Relaxed structures from a DFT study of Nb on Ta's site at the ⟨100⟩ edge dislocation in Ta (Im-3m)

They can include metastable forms and reference structures, such as a clean host or a free molecule. Learned potentials proposed many of the starting structures, and made any amorphous part.

The defect in the dipole's cell (NbTa407), relaxed in PBEsol with the first 200 atoms held:
408
Lattice="28.0768 0 0 0.112 27.8346 2.3206 0 0 9.2825" pbc="T T T"
Ta 12.309 1.242 2.318
Ta 5.327 1.472 2.318
Ta 8.729 1.502 2.318
Ta 14.313 3.249 2.318
Ta 27.883 3.274 2.318
Ta 3.347 3.497 2.319
Ta 10.697 3.538 2.317
Ta 7.019 3.828 2.317
Ta 16.106 5.436 2.319
Ta 19.435 5.353 2.319
Ta 22.764 5.365 2.319
Ta 26.097 5.458 2.318
Ta 1.37 5.593 2.318
Ta 12.763 5.572 2.317
Ta 4.778 5.749 2.321
Ta 9.258 5.774 2.313
Ta 17.836 7.697 2.318
Ta 21.106 7.659 2.319
Ta 24.381 7.711 2.319
Ta 14.589 7.81 2.318
Ta 27.636 7.831 2.318
Ta 2.739 8.019 2.319
Ta 11.427 8.005 2.315
Ta 5.71 8.284 2.317
Ta 8.484 8.375 2.315
Ta 19.503 10.005 2.319
Ta 22.727 10.01 2.32
Ta 16.317 10.117 2.317
Ta 25.921 10.127 2.32
Ta 0.963 10.323 2.319
Ta 13.211 10.316 2.317
Ta 4.005 10.595 2.318
Ta 10.188 10.617 2.316
Ta 7.082 10.804 2.316
Ta 2.404 12.882 2.318
Ta 11.787 12.89 2.317
Ta 5.515 13.109 2.318
Ta 8.672 13.114 2.316
Ta 3.933 15.4 2.317
Ta 10.266 15.406 2.318
Ta 7.101 15.495 2.317
Ta 5.497 17.825 2.317
Ta 8.721 17.83 2.318
Ta 7.118 20.176 2.318
Ta 5.461 22.47 2.318
Ta 8.789 22.482 2.318
Ta 7.131 24.783 2.318
Ta 5.442 27.041 2.318
Ta 8.841 27.06 2.318
Ta 3.553 1.359 4.638
Ta 10.469 1.425 4.638
Ta 7.043 1.525 4.638
Ta 1.551 3.376 4.639
Ta 12.562 3.352 4.638
Ta 5.207 3.688 4.639
Ta 8.789 3.801 4.638
Ta 17.769 5.387 4.64
Ta 24.431 5.407 4.639
Ta 14.436 5.5 4.639
Ta 27.765 5.52 4.638
Ta 11.097 5.629 4.637
Ta 3.053 5.663 4.64
Ta 6.778 5.936 4.645
Ta 16.206 7.748 4.639
Ta 19.47 7.666 4.639
Ta 22.744 7.674 4.64
Ta 26.014 7.767 4.639
Ta 1.161 7.909 4.639
Ta 12.992 7.902 4.637
Ta 4.266 8.111 4.638
Ta 9.918 8.076 4.635
Ta 7.119 8.6 4.637
Ta 17.903 10.046 4.639
Ta 21.115 9.994 4.641
Ta 24.33 10.056 4.641
Ta 14.75 10.207 4.638
Ta 27.495 10.216 4.64
Ta 2.487 10.444 4.639
Ta 11.692 10.442 4.636
Ta 5.509 10.768 4.638
Ta 8.679 10.779 4.637
Ta 0.867 12.76 4.639
Ta 13.315 12.758 4.638
Ta 3.943 13.016 4.638
Ta 10.246 13.026 4.637
Ta 7.096 13.143 4.637
Ta 11.829 15.316 4.639
Ta 5.514 15.464 4.637
Ta 8.687 15.472 4.638
Ta 3.894 17.779 4.637
Ta 7.109 17.841 4.638
Ta 10.322 17.789 4.639
Ta 5.48 20.161 4.638
Ta 8.754 20.169 4.639
Ta 7.124 22.491 4.639
Ta 5.441 24.76 4.639
Ta 8.823 24.775 4.639
Ta 3.726 26.98 4.638
Ta 10.546 27.007 4.639
Ta 7.143 27.07 4.639
Ta 12.309 1.242 6.959
Ta 5.327 1.472 6.959
Ta 8.729 1.501 6.959
Ta 14.313 3.249 6.96
Ta 27.883 3.274 6.959
Ta 3.347 3.497 6.96
Ta 10.697 3.538 6.958
Ta 7.019 3.828 6.959
Ta 16.106 5.436 6.96
Ta 19.435 5.353 6.96
Ta 22.764 5.365 6.96
Ta 26.097 5.458 6.959
Ta 1.37 5.593 6.959
Ta 12.763 5.572 6.958
Ta 4.778 5.749 6.962
Ta 9.258 5.774 6.954
Ta 17.836 7.697 6.96
Ta 21.106 7.659 6.961
Ta 24.381 7.711 6.96
Ta 14.589 7.81 6.959
Ta 27.636 7.831 6.959
Ta 2.739 8.019 6.96
Ta 11.427 8.005 6.956
Ta 5.71 8.284 6.958
Ta 8.484 8.375 6.956
Ta 19.503 10.005 6.96
Ta 22.727 10.01 6.962
Ta 16.317 10.117 6.959
Ta 25.921 10.127 6.961
Ta 0.963 10.323 6.96
Ta 13.211 10.316 6.958
Ta 4.005 10.595 6.959
Ta 10.188 10.617 6.957
Ta 7.082 10.804 6.958
Ta 2.404 12.882 6.959
Ta 11.787 12.89 6.958
Ta 5.515 13.109 6.959
Ta 8.672 13.114 6.957
Ta 3.933 15.4 6.958
Ta 10.266 15.406 6.959
Ta 7.101 15.495 6.958
Ta 5.497 17.825 6.958
Ta 8.721 17.83 6.959
Ta 7.118 20.176 6.959
Ta 5.461 22.47 6.96
Ta 8.789 22.482 6.959
Ta 7.131 24.783 6.959
Ta 5.442 27.041 6.959
Ta 8.841 27.06 6.96
Ta 3.553 1.359 9.279
Ta 10.469 1.425 9.279
Ta 7.043 1.525 9.279
Ta 1.551 3.376 9.28
Ta 12.562 3.352 9.279
Ta 5.206 3.688 9.28
Ta 8.789 3.801 9.279
Ta 17.769 5.387 9.281
Ta 24.431 5.407 9.279
Ta 14.436 5.5 9.28
Ta 27.765 5.52 9.279
Ta 11.097 5.629 9.277
Ta 3.053 5.663 9.281
Ta 6.778 5.936 9.285
Ta 16.206 7.748 9.28
Ta 19.47 7.666 9.28
Ta 22.744 7.674 9.281
Ta 26.014 7.767 9.28
Ta 1.161 7.909 9.28
Ta 12.992 7.902 9.277
Ta 4.266 8.111 9.279
Ta 9.918 8.076 9.276
Ta 7.119 8.6 9.277
Ta 17.903 10.046 9.279
Ta 21.115 9.994 9.281
Ta 24.33 10.056 9.282
Ta 14.75 10.207 9.279
Ta 27.495 10.216 9.28
Ta 2.487 10.444 9.28
Ta 11.692 10.442 9.277
Ta 5.509 10.768 9.279
Ta 8.679 10.779 9.277
Ta 0.867 12.76 9.28
Ta 13.315 12.758 9.279
Ta 3.943 13.016 9.279
Ta 10.246 13.026 9.278
Ta 7.096 13.143 9.278
Ta 11.829 15.316 9.28
Ta 5.514 15.464 9.278
Ta 8.687 15.472 9.279
Ta 3.894 17.779 9.278
Ta 7.109 17.841 9.278
Ta 10.322 17.789 9.28
Ta 5.48 20.161 9.279
Ta 8.754 20.169 9.28
Ta 7.125 22.491 9.279
Ta 5.441 24.76 9.28
Ta 8.823 24.775 9.28
Ta 3.726 26.98 9.279
Ta 10.546 27.007 9.279
Ta 7.143 27.07 9.279
Ta 19.382 0.778 2.319
Ta 22.783 0.796 2.319
Ta 15.951 0.914 2.319
Ta 26.239 0.953 2.319
Ta 1.739 1.215 2.318
Ta 17.714 3.102 2.318
Ta 21.093 3.053 2.319
Ta 24.469 3.122 2.318
Ta 21.123 12.34 2.32
Ta 17.958 12.429 2.319
Ta 24.291 12.435 2.32
Ta 14.852 12.637 2.318
Ta 27.404 12.64 2.319
Ta 19.552 14.723 2.321
Ta 22.709 14.726 2.319
Ta 16.439 14.945 2.319
Ta 25.82 14.951 2.319
Ta 0.821 15.193 2.318
Ta 13.373 15.198 2.318
Ta 21.142 17.032 2.32
Ta 18.036 17.22 2.32
Ta 24.221 17.236 2.318
Ta 15.014 17.519 2.32
Ta 27.263 17.51 2.318
Ta 2.304 17.707 2.317
Ta 11.908 17.717 2.319
Ta 19.74 19.461 2.325
Ta 22.521 19.543 2.322
Ta 16.797 19.831 2.322
Ta 25.489 19.814 2.318
Ta 0.59 20.003 2.319
Ta 13.635 20.025 2.319
Ta 3.844 20.124 2.317
Ta 10.388 20.137 2.318
Ta 18.964 22.062 2.329
Ta 23.449 22.081 2.326
Ta 26.855 22.241 2.319
Ta 15.46 22.264 2.32
Ta 2.127 22.377 2.319
Ta 12.117 22.399 2.318
Ta 21.204 24.016 2.331
Ta 17.529 24.297 2.319
Ta 24.874 24.335 2.317
Ta 0.34 24.56 2.318
Ta 13.91 24.587 2.318
Ta 3.756 24.713 2.319
Ta 10.509 24.734 2.318
Ta 19.494 26.335 2.319
Ta 22.897 26.364 2.319
Ta 15.916 26.592 2.318
Ta 26.481 26.618 2.318
Ta 1.983 26.882 2.317
Ta 12.273 26.921 2.318
Ta 17.678 0.829 4.64
Ta 21.081 0.765 4.64
Ta 24.498 0.855 4.641
Ta 14.162 1.058 4.639
Ta 28.015 1.078 4.64
Ta 19.401 3.061 4.64
Ta 22.782 3.074 4.64
Ta 16.022 3.165 4.639
Ta 26.164 3.188 4.639
Ta 21.099 5.344 4.64
Ta 19.537 12.364 4.64
Ta 22.71 12.37 4.641
Ta 16.396 12.52 4.639
Ta 25.857 12.525 4.64
Ta 21.128 14.691 4.641
Ta 17.979 14.81 4.641
Ta 24.281 14.816 4.64
Ta 14.91 15.076 4.639
Ta 27.358 15.073 4.639
Ta 2.367 15.308 4.638
Ta 19.546 17.058 4.641
Ta 22.716 17.065 4.64
Ta 16.531 17.393 4.642
Ta 25.739 17.388 4.638
Ta 0.731 17.617 4.638
Ta 13.474 17.627 4.639
Ta 21.108 19.234 4.642
Ta 23.964 19.721 4.639
Ta 18.305 19.758 4.643
Ta 15.23 19.934 4.641
Ta 27.065 19.924 4.639
Ta 2.211 20.068 4.639
Ta 12.018 20.086 4.638
Ta 21.446 21.898 4.631
Ta 17.126 22.208 4.641
Ta 25.171 22.172 4.638
Ta 0.461 22.315 4.639
Ta 13.787 22.335 4.639
Ta 3.793 22.427 4.639
Ta 10.455 22.448 4.638
Ta 19.433 24.036 4.64
Ta 23.018 24.149 4.639
Ta 15.662 24.484 4.64
Ta 26.671 24.459 4.639
Ta 2.06 24.647 4.639
Ta 12.201 24.671 4.639
Ta 21.182 26.315 4.64
Ta 17.753 26.412 4.64
Ta 24.671 26.477 4.639
Ta 0.206 26.756 4.638
Ta 14.063 26.777 4.639
Ta 23.449 22.081 6.947
Ta 21.204 24.017 6.949
Ta 19.383 0.775 6.96
Ta 22.782 0.791 6.961
Ta 15.952 0.913 6.96
Ta 26.238 0.951 6.96
Ta 1.739 1.215 6.959
Ta 17.714 3.101 6.96
Ta 21.092 3.052 6.96
Ta 24.469 3.121 6.959
Ta 21.123 12.34 6.962
Ta 17.958 12.43 6.96
Ta 24.291 12.435 6.962
Ta 14.852 12.637 6.959
Ta 27.404 12.64 6.96
Ta 19.552 14.723 6.962
Ta 22.709 14.726 6.961
Ta 16.439 14.945 6.961
Ta 25.82 14.951 6.96
Ta 0.821 15.193 6.96
Ta 13.373 15.198 6.96
Ta 21.142 17.032 6.962
Ta 18.036 17.22 6.962
Ta 24.221 17.236 6.96
Ta 15.013 17.519 6.961
Ta 27.263 17.51 6.959
Ta 2.304 17.707 6.958
Ta 11.908 17.717 6.96
Ta 19.74 19.462 6.961
Ta 22.521 19.543 6.959
Ta 16.796 19.831 6.963
Ta 25.489 19.814 6.959
Ta 0.59 20.003 6.96
Ta 13.635 20.025 6.96
Ta 3.844 20.124 6.959
Ta 10.388 20.137 6.959
Ta 18.963 22.062 6.96
Ta 26.855 22.242 6.959
Ta 15.459 22.264 6.96
Ta 2.127 22.377 6.96
Ta 12.118 22.399 6.959
Ta 17.528 24.298 6.961
Ta 24.874 24.335 6.96
Ta 0.341 24.56 6.96
Ta 13.91 24.587 6.959
Ta 3.756 24.713 6.96
Ta 10.509 24.734 6.96
Ta 19.494 26.335 6.96
Ta 22.897 26.364 6.96
Ta 15.916 26.592 6.961
Ta 26.481 26.618 6.96
Ta 1.983 26.882 6.959
Ta 12.273 26.921 6.959
Ta 17.678 0.829 9.28
Ta 21.081 0.765 9.281
Ta 24.498 0.855 9.28
Ta 14.162 1.058 9.28
Ta 28.015 1.078 9.28
Ta 19.401 3.06 9.28
Ta 22.783 3.074 9.28
Ta 16.022 3.165 9.28
Ta 26.164 3.188 9.279
Ta 21.1 5.344 9.28
Ta 19.537 12.365 9.281
Ta 22.709 12.371 9.282
Ta 16.396 12.52 9.28
Ta 25.857 12.525 9.281
Ta 21.128 14.694 9.282
Ta 17.98 14.811 9.282
Ta 24.28 14.817 9.281
Ta 14.91 15.076 9.281
Ta 27.358 15.073 9.28
Ta 2.368 15.308 9.279
Ta 19.548 17.065 9.282
Ta 22.713 17.069 9.281
Ta 16.533 17.394 9.283
Ta 25.739 17.387 9.28
Ta 0.731 17.617 9.28
Ta 13.475 17.627 9.281
Ta 21.103 19.251 9.283
Ta 23.965 19.715 9.281
Ta 18.305 19.761 9.284
Ta 15.232 19.933 9.283
Ta 27.065 19.924 9.28
Ta 2.21 20.068 9.28
Ta 12.018 20.086 9.28
Nb 21.483 21.88 9.273
Ta 17.126 22.209 9.282
Ta 25.169 22.168 9.279
Ta 0.459 22.315 9.281
Ta 13.787 22.335 9.28
Ta 3.793 22.427 9.28
Ta 10.455 22.448 9.279
Ta 19.445 24.023 9.281
Ta 23.004 24.132 9.28
Ta 15.659 24.485 9.281
Ta 26.671 24.456 9.28
Ta 2.06 24.646 9.28
Ta 12.201 24.67 9.28
Ta 21.18 26.304 9.281
Ta 17.759 26.404 9.281
Ta 24.665 26.467 9.281
Ta 0.207 26.755 9.279
Ta 14.061 26.777 9.28

The defect in the dipole's cell (NbTa407), relaxed in PBEsol with the first 200 atoms held:
408
Lattice="28.0768 0 0 0.112 27.8346 2.3206 0 0 9.2825" pbc="T T T"
Ta 1.74 1.215 2.318
Ta 5.327 1.472 2.318
Ta 8.729 1.502 2.318
Ta 14.313 3.249 2.318
Ta 27.883 3.274 2.318
Ta 3.347 3.497 2.319
Ta 10.697 3.538 2.317
Ta 7.019 3.828 2.317
Ta 16.106 5.436 2.319
Ta 19.435 5.353 2.319
Ta 22.764 5.365 2.319
Ta 26.097 5.458 2.318
Ta 1.37 5.593 2.318
Ta 12.763 5.572 2.317
Ta 4.778 5.749 2.321
Ta 9.258 5.774 2.313
Ta 17.836 7.697 2.318
Ta 21.106 7.659 2.319
Ta 24.381 7.711 2.319
Ta 14.589 7.81 2.318
Ta 27.636 7.831 2.318
Ta 2.739 8.019 2.319
Ta 11.427 8.005 2.315
Ta 5.71 8.284 2.317
Ta 8.484 8.375 2.315
Ta 19.503 10.005 2.319
Ta 22.727 10.01 2.32
Ta 16.317 10.117 2.317
Ta 25.921 10.127 2.32
Ta 0.963 10.323 2.319
Ta 13.211 10.316 2.317
Ta 4.005 10.595 2.318
Ta 10.188 10.617 2.316
Ta 7.082 10.804 2.316
Ta 2.404 12.882 2.318
Ta 11.787 12.89 2.317
Ta 5.515 13.109 2.318
Ta 8.672 13.114 2.316
Ta 3.933 15.4 2.317
Ta 10.266 15.406 2.318
Ta 7.101 15.495 2.317
Ta 5.497 17.825 2.317
Ta 8.721 17.83 2.318
Ta 7.118 20.176 2.318
Ta 5.461 22.47 2.318
Ta 8.789 22.482 2.318
Ta 7.131 24.783 2.318
Ta 5.442 27.041 2.318
Ta 8.841 27.06 2.318
Ta 3.553 1.359 4.638
Ta 10.469 1.425 4.638
Ta 7.043 1.525 4.638
Ta 1.551 3.376 4.639
Ta 12.562 3.352 4.638
Ta 5.207 3.688 4.639
Ta 8.789 3.801 4.638
Ta 17.769 5.387 4.64
Ta 24.431 5.407 4.639
Ta 14.436 5.5 4.639
Ta 27.765 5.52 4.638
Ta 11.097 5.629 4.637
Ta 3.053 5.663 4.64
Ta 6.778 5.936 4.645
Ta 16.206 7.748 4.639
Ta 19.47 7.666 4.639
Ta 22.744 7.674 4.64
Ta 26.014 7.767 4.639
Ta 1.161 7.909 4.639
Ta 12.992 7.902 4.637
Ta 4.266 8.111 4.638
Ta 9.918 8.076 4.635
Ta 7.119 8.6 4.637
Ta 17.903 10.046 4.639
Ta 21.115 9.994 4.641
Ta 24.33 10.056 4.641
Ta 14.75 10.207 4.638
Ta 27.495 10.216 4.64
Ta 2.487 10.444 4.639
Ta 11.692 10.442 4.636
Ta 5.509 10.768 4.638
Ta 8.679 10.779 4.637
Ta 0.867 12.76 4.639
Ta 13.315 12.758 4.638
Ta 3.943 13.016 4.638
Ta 10.246 13.026 4.637
Ta 7.096 13.143 4.637
Ta 2.367 15.309 4.639
Ta 5.514 15.464 4.637
Ta 8.687 15.472 4.638
Ta 3.894 17.779 4.637
Ta 7.109 17.841 4.638
Ta 10.322 17.789 4.639
Ta 5.48 20.161 4.638
Ta 8.754 20.169 4.639
Ta 7.124 22.491 4.639
Ta 5.441 24.76 4.639
Ta 8.823 24.775 4.639
Ta 3.726 26.98 4.638
Ta 10.546 27.007 4.639
Ta 7.143 27.07 4.639
Ta 1.74 1.215 6.959
Ta 5.327 1.472 6.959
Ta 8.729 1.501 6.959
Ta 14.313 3.249 6.96
Ta 27.883 3.274 6.959
Ta 3.347 3.497 6.96
Ta 10.697 3.538 6.958
Ta 7.019 3.828 6.959
Ta 16.106 5.436 6.96
Ta 19.435 5.353 6.96
Ta 22.764 5.365 6.96
Ta 26.097 5.458 6.959
Ta 1.37 5.593 6.959
Ta 12.763 5.572 6.958
Ta 4.778 5.749 6.962
Ta 9.258 5.774 6.954
Ta 17.836 7.697 6.96
Ta 21.106 7.659 6.961
Ta 24.381 7.711 6.96
Ta 14.589 7.81 6.959
Ta 27.636 7.831 6.959
Ta 2.739 8.019 6.96
Ta 11.427 8.005 6.956
Ta 5.71 8.284 6.958
Ta 8.484 8.375 6.956
Ta 19.503 10.005 6.96
Ta 22.727 10.01 6.962
Ta 16.317 10.117 6.959
Ta 25.921 10.127 6.961
Ta 0.963 10.323 6.96
Ta 13.211 10.316 6.958
Ta 4.005 10.595 6.959
Ta 10.188 10.617 6.957
Ta 7.082 10.804 6.958
Ta 2.404 12.882 6.959
Ta 11.787 12.89 6.958
Ta 5.515 13.109 6.959
Ta 8.672 13.114 6.957
Ta 3.933 15.4 6.958
Ta 10.266 15.406 6.959
Ta 7.101 15.495 6.958
Ta 5.497 17.825 6.958
Ta 8.721 17.83 6.959
Ta 7.118 20.176 6.959
Ta 5.461 22.47 6.96
Ta 8.789 22.482 6.959
Ta 7.131 24.783 6.959
Ta 5.442 27.041 6.959
Ta 8.841 27.06 6.96
Ta 3.553 1.359 9.279
Ta 10.469 1.425 9.279
Ta 7.043 1.525 9.279
Ta 1.551 3.376 9.28
Ta 12.562 3.352 9.279
Ta 5.206 3.688 9.28
Ta 8.789 3.801 9.279
Ta 17.769 5.387 9.281
Ta 24.431 5.407 9.279
Ta 14.436 5.5 9.28
Ta 27.765 5.52 9.279
Ta 11.097 5.629 9.277
Ta 3.053 5.663 9.281
Ta 6.778 5.936 9.285
Ta 16.206 7.748 9.28
Ta 19.47 7.666 9.28
Ta 22.744 7.674 9.281
Ta 26.014 7.767 9.28
Ta 1.161 7.909 9.28
Ta 12.992 7.902 9.277
Ta 4.266 8.111 9.279
Ta 9.918 8.076 9.276
Ta 7.119 8.6 9.277
Ta 17.903 10.046 9.279
Ta 21.115 9.994 9.281
Ta 24.33 10.056 9.282
Ta 14.75 10.207 9.279
Ta 27.495 10.216 9.28
Ta 2.487 10.444 9.28
Ta 11.692 10.442 9.277
Ta 5.509 10.768 9.279
Ta 8.679 10.779 9.277
Ta 0.867 12.76 9.28
Ta 13.315 12.758 9.279
Ta 3.943 13.016 9.279
Ta 10.246 13.026 9.278
Ta 7.096 13.143 9.278
Ta 2.367 15.309 9.279
Ta 5.514 15.464 9.278
Ta 8.687 15.472 9.279
Ta 3.894 17.779 9.278
Ta 7.109 17.841 9.278
Ta 10.322 17.789 9.28
Ta 5.48 20.161 9.279
Ta 8.754 20.169 9.28
Ta 7.125 22.491 9.279
Ta 5.441 24.76 9.28
Ta 8.823 24.775 9.28
Ta 3.726 26.98 9.279
Ta 10.546 27.007 9.279
Ta 7.143 27.07 9.279
Ta 19.386 0.784 2.319
Ta 22.788 0.795 2.319
Ta 15.944 0.923 2.319
Ta 26.234 0.946 2.319
Ta 12.305 1.243 2.318
Ta 17.715 3.104 2.318
Ta 21.095 3.055 2.319
Ta 24.471 3.122 2.318
Ta 21.124 12.34 2.32
Ta 17.959 12.428 2.319
Ta 24.291 12.435 2.32
Ta 14.852 12.637 2.318
Ta 27.404 12.64 2.319
Ta 19.553 14.721 2.319
Ta 22.711 14.727 2.321
Ta 16.441 14.944 2.318
Ta 25.823 14.952 2.32
Ta 0.821 15.193 2.319
Ta 13.373 15.197 2.318
Ta 21.14 17.032 2.32
Ta 18.041 17.219 2.316
Ta 24.228 17.236 2.323
Ta 15.013 17.515 2.319
Ta 27.264 17.514 2.318
Ta 2.304 17.707 2.318
Ta 11.907 17.718 2.318
Ta 19.742 19.479 2.291
Ta 16.798 19.823 2.321
Ta 25.491 19.823 2.318
Ta 0.591 20.007 2.32
Ta 13.637 20.022 2.317
Ta 3.844 20.123 2.319
Ta 10.389 20.138 2.317
Ta 23.403 22.074 2.263
Ta 26.858 22.244 2.327
Ta 15.467 22.262 2.312
Ta 2.13 22.38 2.321
Ta 12.121 22.398 2.316
Ta 21.184 24.02 2.33
Ta 17.511 24.311 2.326
Ta 24.848 24.318 2.31
Ta 0.342 24.562 2.322
Ta 13.917 24.584 2.315
Ta 3.756 24.714 2.319
Ta 10.511 24.732 2.317
Ta 19.489 26.349 2.324
Ta 22.894 26.356 2.313
Ta 15.906 26.603 2.321
Ta 26.468 26.608 2.315
Ta 1.982 26.882 2.319
Ta 12.274 26.919 2.316
Ta 22.525 19.518 2.354
Ta 18.945 22.063 2.4
Ta 17.676 0.837 4.639
Ta 21.087 0.768 4.64
Ta 24.498 0.851 4.643
Ta 14.155 1.063 4.639
Ta 28.009 1.073 4.64
Ta 19.403 3.063 4.639
Ta 22.785 3.073 4.64
Ta 16.022 3.168 4.639
Ta 26.165 3.186 4.639
Ta 21.1 5.344 4.64
Ta 19.538 12.365 4.64
Ta 22.711 12.369 4.641
Ta 16.395 12.518 4.639
Ta 25.857 12.526 4.64
Ta 21.13 14.691 4.641
Ta 17.979 14.807 4.641
Ta 24.281 14.819 4.64
Ta 14.911 15.074 4.639
Ta 27.358 15.074 4.64
Ta 11.83 15.315 4.639
Ta 19.542 17.054 4.641
Ta 22.711 17.07 4.64
Ta 16.533 17.388 4.641
Ta 25.744 17.389 4.639
Ta 0.732 17.619 4.639
Ta 13.475 17.626 4.64
Ta 21.076 19.24 4.641
Ta 18.299 19.74 4.642
Ta 23.966 19.73 4.64
Ta 15.227 19.928 4.641
Ta 27.06 19.93 4.639
Ta 2.21 20.07 4.639
Ta 12.018 20.085 4.639
Ta 21.454 21.898 4.637
Ta 17.105 22.202 4.641
Ta 25.148 22.179 4.639
Ta 0.454 22.318 4.64
Ta 13.785 22.332 4.639
Ta 3.793 22.429 4.639
Ta 10.456 22.447 4.638
Ta 19.433 24.066 4.64
Ta 23.015 24.133 4.64
Ta 15.648 24.488 4.64
Ta 26.652 24.455 4.639
Ta 2.058 24.648 4.639
Ta 12.202 24.668 4.639
Ta 21.191 26.32 4.64
Ta 17.739 26.428 4.639
Ta 24.659 26.465 4.64
Ta 0.198 26.753 4.639
Ta 14.056 26.779 4.639
Ta 22.525 19.517 6.926
Ta 18.947 22.062 6.886
Ta 21.183 24.02 6.95
Ta 19.387 0.78 6.96
Ta 22.788 0.79 6.96
Ta 15.942 0.924 6.96
Ta 26.23 0.942 6.96
Ta 12.309 1.241 6.959
Ta 17.717 3.103 6.96
Ta 21.092 3.052 6.96
Ta 24.473 3.121 6.959
Ta 21.124 12.34 6.961
Ta 17.959 12.428 6.96
Ta 24.292 12.435 6.962
Ta 14.852 12.637 6.959
Ta 27.404 12.64 6.96
Ta 19.554 14.721 6.963
Ta 22.71 14.726 6.959
Ta 16.44 14.944 6.962
Ta 25.823 14.952 6.959
Ta 0.821 15.193 6.959
Ta 13.373 15.197 6.96
Ta 21.14 17.032 6.961
Ta 18.041 17.219 6.965
Ta 24.228 17.235 6.956
Ta 15.013 17.515 6.962
Ta 27.264 17.514 6.96
Ta 2.303 17.707 6.958
Ta 11.908 17.717 6.961
Ta 19.741 19.478 6.993
Ta 16.798 19.823 6.963
Ta 25.49 19.823 6.96
Ta 0.591 20.007 6.959
Ta 13.638 20.021 6.961
Ta 3.844 20.123 6.958
Ta 10.389 20.138 6.96
Ta 23.403 22.074 7.013
Ta 26.858 22.244 6.952
Ta 15.467 22.261 6.968
Ta 2.13 22.379 6.959
Ta 12.121 22.397 6.961
Ta 17.512 24.311 6.953
Ta 24.849 24.317 6.968
Ta 0.341 24.562 6.957
Ta 13.916 24.584 6.963
Ta 3.757 24.714 6.959
Ta 10.511 24.732 6.96
Ta 19.49 26.349 6.955
Ta 22.894 26.356 6.966
Ta 15.906 26.602 6.958
Ta 26.467 26.608 6.964
Ta 1.983 26.882 6.957
Ta 12.274 26.919 6.961
Ta 17.676 0.837 9.282
Ta 21.087 0.768 9.28
Ta 24.498 0.851 9.278
Ta 14.155 1.063 9.28
Ta 28.009 1.073 9.28
Ta 19.403 3.063 9.281
Ta 22.785 3.073 9.279
Ta 16.022 3.168 9.281
Ta 26.166 3.186 9.279
Ta 21.1 5.344 9.28
Ta 19.538 12.365 9.281
Ta 22.711 12.369 9.282
Ta 16.397 12.52 9.28
Ta 25.859 12.525 9.281
Ta 21.133 14.69 9.282
Ta 17.983 14.811 9.282
Ta 24.284 14.814 9.281
Ta 14.909 15.072 9.28
Ta 27.357 15.077 9.281
Ta 11.828 15.314 9.28
Ta 19.562 17.06 9.282
Ta 22.73 17.061 9.281
Ta 16.53 17.383 9.283
Ta 25.738 17.395 9.28
Ta 0.731 17.619 9.28
Ta 13.474 17.625 9.281
Ta 21.194 19.236 9.282
Ta 18.314 19.716 9.283
Ta 23.975 19.755 9.281
Ta 15.24 19.936 9.282
Ta 27.072 19.92 9.28
Ta 2.214 20.069 9.28
Ta 12.022 20.087 9.28
Nb 20.896 21.865 9.281
Ta 17.185 22.187 9.282
Ta 25.22 22.187 9.28
Ta 0.465 22.314 9.281
Ta 13.797 22.335 9.28
Ta 3.793 22.428 9.281
Ta 10.456 22.448 9.279
Ta 19.37 24.1 9.281
Ta 22.925 24.059 9.281
Ta 15.69 24.467 9.281
Ta 26.691 24.47 9.28
Ta 2.062 24.647 9.281
Ta 12.205 24.669 9.28
Ta 21.193 26.306 9.281
Ta 17.733 26.442 9.281
Ta 24.639 26.434 9.281
Ta 0.209 26.757 9.28
Ta 14.068 26.773 9.28
